Q: What does r2SCAN on r2SCAN+rVV10 geometries give for a surface O atom (bonded to 3 Hf, and to Al of the adsorbate; 2.5 Å below the adsorbate-free surface's top heavy atom) beside intact adsorbed AlHMe2 on non-crystalline HfO₂ carrying 6.7 OH per nm² of surface (adsorbate coverage of 0.84 per nm²) (remark: one small patch, and a learned potential made the glass)?
A: The O Bader charge (ground state) is -1.49 e and the final-state Bader charge of O, including the core-hole charge is -0.89 e.